{"compound": "Nb₅Ta₄", "space_group": "I4/mmm, No. 139", "method": "MACE-MPA-0 (machine-learned potential)", "shear modulus (Hill average) [GPa]": 16.74, "Young's modulus (Hill average) [GPa]": 48.66, "elastic constant C11 [GPa]": 234.0, "elastic constant C12 [GPa]": 144.9, "elastic constant C13 [GPa]": 145.6, "elastic constant C33 [GPa]": 233.2}
{"compound": "OSSb₂Se", "space_group": "C2/m, No. 12", "method": "SevenNet-0+D3(BJ) (machine-learned potential)", "shear modulus (Hill average) [GPa]": 14.23, "Young's modulus (Hill average) [GPa]": 37.17, "Poisson's ratio (Hill average)": 0.306}
{"compound": "PbSeTeZn", "space_group": "P3m1, No. 156", "method": "PET-OMat-S+D3(BJ) (machine-learned potential)", "shear modulus (Hill average) [GPa]": 11.63, "Young's modulus (Hill average) [GPa]": 30.57, "elastic constant C11 [GPa]": 64.64, "elastic constant C12 [GPa]": 28.39, "elastic constant C13 [GPa]": 14.63, "elastic constant C33 [GPa]": 28.87}
{"compound": "Al₃Ca₂SnZn₄", "space_group": "C222, No. 21", "method": "MACE-MPA-0 (machine-learned potential)", "shear modulus (Hill average) [GPa]": 30.45, "Young's modulus (Hill average) [GPa]": 76.70, "highest zone-centre vibration of the computed cell [cm⁻¹]": 231.8, "energy of mixing from CaZn2Al2 and CaZn2Sn2 in the I4/mmm structure [meV/atom]": -0.859, "Poisson's ratio (Hill average)": 0.259, "longitudinal speed of sound in a polycrystal [km/s]": 4.603}
{"compound": "Ca3YHf2As6", "space_group": "C2/m", "method": "MACE-MPA-0 (machine-learned potential)", "shear modulus (Hill average) [GPa]": 38.80, "Young's modulus (Hill average) [GPa]": 97.54, "Poisson's ratio (Hill average)": 0.257, "longitudinal speed of sound in a polycrystal [km/s]": 4.485, "transverse speed of sound in a polycrystal [km/s]": 2.566, "elastic Debye temperature [K]": 294.9}
{"compound": "Br₂Cl₄Cs₂Zr", "space_group": "C2/m, No. 12", "method": "MACE-MPA-0 (machine-learned potential)", "shear modulus (Hill average) [GPa]": 3.53, "Young's modulus (Hill average) [GPa]": 9.37, "Poisson's ratio (Hill average)": 0.328, "longitudinal speed of sound in a polycrystal [km/s]": 2.021, "transverse speed of sound in a polycrystal [km/s]": 1.022, "elastic Debye temperature [K]": 103.3}
{"compound": "HfTe₅", "space_group": "Cm, No. 8", "method": "rVV10", "shear modulus (Hill average) [GPa]": 13.09, "Young's modulus (Hill average) [GPa]": 33.11, "Poisson's ratio (Hill average)": 0.264}
{"compound": "3R-CuInO₂", "method": "PBEsol", "shear modulus (Hill average) [GPa]": 37.05, "Young's modulus (Hill average) [GPa]": 101.8, "elastic constant C11 [GPa]": 178.1, "elastic constant C12 [GPa]": 77.72, "elastic constant C13 [GPa]": 109.2, "elastic constant C33 [GPa]": 338.1}
{"compound": "Pb₈Pd₇", "space_group": "P2/m, No. 10", "method": "PET-MAD-S 1.6 (machine-learned potential)", "shear modulus (Hill average) [GPa]": 23.42, "Young's modulus (Hill average) [GPa]": 63.73, "highest zone-centre vibration of the computed cell [cm⁻¹]": 169.1, "Poisson's ratio (Hill average)": 0.361, "longitudinal speed of sound in a polycrystal [km/s]": 2.993, "transverse speed of sound in a polycrystal [km/s]": 1.398}
{"compound": "Fe2GeSi", "space_group": "P4/mmm", "method": "PET-OMat-S (machine-learned potential)", "shear modulus (Hill average) [GPa]": 85.52, "Young's modulus (Hill average) [GPa]": 225.4, "elastic constant C11 [GPa]": 372.9, "elastic constant C12 [GPa]": 125.0, "elastic constant C13 [GPa]": 129.7, "elastic constant C33 [GPa]": 340.6}
{"compound": "C₈CaLaY₂", "space_group": "Imma, No. 74", "method": "PET-OMAD-S (machine-learned potential)", "shear modulus (Hill average) [GPa]": 37.27, "Young's modulus (Hill average) [GPa]": 99.51, "highest zone-centre vibration of the computed cell [cm⁻¹]": 1699, "energy of mixing from LaYC4 and CaYC4 in the P4/nmm structure [meV/atom]": 9.909, "Poisson's ratio (Hill average)": 0.335, "longitudinal speed of sound in a polycrystal [km/s]": 5.926}
{"compound": "BaPd₂SbSn", "space_group": "P4/nmm, No. 129", "method": "PET-MAD-S 1.6 (machine-learned potential)", "shear modulus (Hill average) [GPa]": 12.96, "Young's modulus (Hill average) [GPa]": 36.66, "elastic constant C11 [GPa]": 111.0, "elastic constant C12 [GPa]": 36.34, "elastic constant C13 [GPa]": 61.17, "elastic constant C33 [GPa]": 103.5}
{"compound": "Cu₄S₆SeSi₂TeZn₂", "space_group": "Pm, No. 6", "method": "SevenNet-0 (machine-learned potential)", "shear modulus (Hill average) [GPa]": 21.39, "Young's modulus (Hill average) [GPa]": 57.82, "highest zone-centre vibration of the computed cell [cm⁻¹]": 435.6, "energy of mixing from Cu2ZnSiS3Te and Cu2ZnSiS3Se in the Cc structure [meV/atom]": 1.171, "Poisson's ratio (Hill average)": 0.352, "longitudinal speed of sound in a polycrystal [km/s]": 4.604}
{"compound": "Cu₂HgS₄Si", "space_group": "I-42m, No. 121", "method": "PET-OMAD-S (machine-learned potential)", "shear modulus (Hill average) [GPa]": 27.65, "Young's modulus (Hill average) [GPa]": 74.47, "elastic constant C11 [GPa]": 105.2, "elastic constant C12 [GPa]": 73.24, "elastic constant C13 [GPa]": 68.72, "elastic constant C33 [GPa]": 98.52}
{"compound": "Bi₃MnPRu", "space_group": "Pm, No. 6", "method": "MACE-MPA-0 (machine-learned potential)", "remark": "not the ground state", "shear modulus (Hill average) [GPa]": 23.37, "Young's modulus (Hill average) [GPa]": 61.66, "highest zone-centre vibration of the computed cell [cm⁻¹]": 293.4, "energy of mixing from MnRuP4 and MnRuBi4 in the P2/m structure [meV/atom]": 65.97, "Poisson's ratio (Hill average)": 0.319, "longitudinal speed of sound in a polycrystal [km/s]": 3.005}
{"compound": "Ti2Mo2AlC3", "space_group": "P3m1", "method": "SevenNet-0 (machine-learned potential)", "shear modulus (Hill average) [GPa]": 68.37, "Young's modulus (Hill average) [GPa]": 182.2, "elastic constant C11 [GPa]": 274.7, "elastic constant C12 [GPa]": 133.3, "elastic constant C13 [GPa]": 135.6, "elastic constant C33 [GPa]": 269.3, "experiment": "Ti2Mo2AlC3 (P63/mmc): Young's modulus = 374.15 GPa (polycrystal, hot-pressed, 99% dense)"}
{"compound": "Li₂SSe₂Si", "space_group": "Cmc2₁, No. 36", "method": "PET-OMat-S+D3(BJ) (machine-learned potential)", "shear modulus (Hill average) [GPa]": 13.68, "Young's modulus (Hill average) [GPa]": 36.67, "Poisson's ratio (Hill average)": 0.340, "longitudinal speed of sound in a polycrystal [km/s]": 4.278, "transverse speed of sound in a polycrystal [km/s]": 2.107, "elastic Debye temperature [K]": 256.0}
{"compound": "AsCuZn", "space_group": "P6₃mc, No. 186", "method": "PET-OMat-S (machine-learned potential)", "shear modulus (Hill average) [GPa]": 24.65, "Young's modulus (Hill average) [GPa]": 66.10, "elastic constant C11 [GPa]": 144.8, "elastic constant C12 [GPa]": 68.06, "elastic constant C13 [GPa]": 37.95, "elastic constant C33 [GPa]": 82.83}
{"compound": "KRbSe₅", "space_group": "Cm, No. 8", "method": "PET-OMat-S (machine-learned potential)", "shear modulus (Hill average) [GPa]": 6.89, "Young's modulus (Hill average) [GPa]": 17.57, "Poisson's ratio (Hill average)": 0.275, "longitudinal speed of sound in a polycrystal [km/s]": 2.386, "transverse speed of sound in a polycrystal [km/s]": 1.329, "elastic Debye temperature [K]": 139.3}
{"compound": "AgPdZr", "space_group": "P6₃/mmc, No. 194", "method": "PET-OMAD-S (machine-learned potential)", "shear modulus (Hill average) [GPa]": 27.25, "Young's modulus (Hill average) [GPa]": 76.72, "elastic constant C11 [GPa]": 172.0, "elastic constant C12 [GPa]": 144.0, "elastic constant C13 [GPa]": 96.58, "elastic constant C33 [GPa]": 229.9}
{"compound": "GaIn₃N₆Sc₂", "space_group": "C2/m, No. 12", "method": "PET-OMAD-S (machine-learned potential)", "shear modulus (Hill average) [GPa]": 107.8, "Young's modulus (Hill average) [GPa]": 269.6, "Poisson's ratio (Hill average)": 0.251, "longitudinal speed of sound in a polycrystal [km/s]": 6.805, "transverse speed of sound in a polycrystal [km/s]": 3.925, "elastic Debye temperature [K]": 572.6}
{"compound": "Na2TiTeO6", "space_group": "R-3", "method": "MACE-MPA-0 (machine-learned potential)", "shear modulus (Hill average) [GPa]": 38.22, "Young's modulus (Hill average) [GPa]": 105.0, "elastic constant C11 [GPa]": 265.9, "elastic constant C12 [GPa]": 83.39, "elastic constant C13 [GPa]": 74.55, "elastic constant C33 [GPa]": 245.7}
{"compound": "CsSbSr", "space_group": "P4/nmm, No. 129", "method": "PBEsol", "shear modulus (Hill average) [GPa]": 7.44, "Young's modulus (Hill average) [GPa]": 19.36, "elastic constant C11 [GPa]": 30.76, "elastic constant C12 [GPa]": 5.03, "elastic constant C13 [GPa]": 11.80, "elastic constant C33 [GPa]": 26.66}
{"compound": "Bi₆S₂Se₄Te₃", "space_group": "Cm, No. 8", "method": "PET-OMat-S+D3(BJ) (machine-learned potential)", "shear modulus (Hill average) [GPa]": 18.02, "Young's modulus (Hill average) [GPa]": 46.39, "highest zone-centre vibration of the computed cell [cm⁻¹]": 211.2, "energy of mixing from Bi2Se2Te and Bi2S2Te in the R-3m structure [meV/atom]": -0.689, "Poisson's ratio (Hill average)": 0.287}
{"compound": "Cd₃S₂Te₃Zn₂", "space_group": "Imm2, No. 44", "method": "Stillinger-Weber (force field)", "shear modulus (Hill average) [GPa]": 19.76, "Young's modulus (Hill average) [GPa]": 52.73, "Poisson's ratio (Hill average)": 0.334, "longitudinal speed of sound in a polycrystal [km/s]": 3.800, "transverse speed of sound in a polycrystal [km/s]": 1.896, "elastic Debye temperature [K]": 209.4}
{"compound": "AgCa₃Ga₃Sn₂", "space_group": "P-62m, No. 189", "method": "MACE-MPA-0 (machine-learned potential)", "shear modulus (Hill average) [GPa]": 20.35, "Young's modulus (Hill average) [GPa]": 52.49, "elastic constant C11 [GPa]": 63.34, "elastic constant C12 [GPa]": 33.90, "elastic constant C13 [GPa]": 25.91, "elastic constant C33 [GPa]": 76.09}
{"compound": "BiP₅Y₆", "space_group": "C2/m, No. 12", "method": "PET-OMAD-S (machine-learned potential)", "shear modulus (Hill average) [GPa]": 50.50, "Young's modulus (Hill average) [GPa]": 125.7, "highest zone-centre vibration of the computed cell [cm⁻¹]": 322.5, "Poisson's ratio (Hill average)": 0.245, "longitudinal speed of sound in a polycrystal [km/s]": 5.297, "transverse speed of sound in a polycrystal [km/s]": 3.080}
{"compound": "Sc6Si2C", "space_group": "Fm-3m", "method": "PET-MAD-S 1.6 (machine-learned potential)", "shear modulus (Hill average) [GPa]": 50.86, "Young's modulus (Hill average) [GPa]": 129.1, "elastic constant C11 [GPa]": 144.8, "elastic constant C12 [GPa]": 67.58, "elastic constant C44 [GPa]": 61.15, "Poisson's ratio (Hill average)": 0.269}
{"compound": "Li₃Lu₃S₅Se", "space_group": "Cm, No. 8", "method": "HSE06", "shear modulus (Hill average) [GPa]": 31.89, "Young's modulus (Hill average) [GPa]": 79.28, "energy of mixing from LiLuS2 and LiLuSe2 in the R-3m structure [meV/atom]": 3.498, "Poisson's ratio (Hill average)": 0.243, "longitudinal speed of sound in a polycrystal [km/s]": 4.150, "transverse speed of sound in a polycrystal [km/s]": 2.418}
{"compound": "Al₆Co₂NiRh₃", "space_group": "Immm, No. 71", "method": "PET-OMat-S (machine-learned potential)", "shear modulus (Hill average) [GPa]": 55.90, "Young's modulus (Hill average) [GPa]": 151.7, "highest zone-centre vibration of the computed cell [cm⁻¹]": 357.3, "energy of mixing from Rh5NiAl6 and Co5NiAl6 in the Immm structure [meV/atom]": 18.83, "Poisson's ratio (Hill average)": 0.357, "longitudinal speed of sound in a polycrystal [km/s]": 5.978}
{"compound": "Cl₃CsK₂", "space_group": "Immm, No. 71", "method": "PBEsol", "shear modulus (Hill average) [GPa]": 8.24, "Young's modulus (Hill average) [GPa]": 21.19, "Poisson's ratio (Hill average)": 0.286, "longitudinal speed of sound in a polycrystal [km/s]": 3.269, "transverse speed of sound in a polycrystal [km/s]": 1.790}
{"compound": "CoPtSi2", "space_group": "P21", "method": "MACE-MPA-0 (machine-learned potential)", "shear modulus (Hill average) [GPa]": 43.84, "Young's modulus (Hill average) [GPa]": 122.8, "Poisson's ratio (Hill average)": 0.401, "longitudinal speed of sound in a polycrystal [km/s]": 5.108, "transverse speed of sound in a polycrystal [km/s]": 2.075, "elastic Debye temperature [K]": 300.2}